compound; space group; system; functional; remark; electron band mass [m_e]
trigonal Bi2Mg2Ca; P-3m1, no. 164; -; PBEsol; -; 0.04
ceria (CeO2); -; (001) in-plane biaxial strain of +0.75%; MS2; doubtful; 3.24
GePbC2; P-4m2; -; LDA; -; 0.31
CsAu; Pm-3m; -; WC; -; 0.20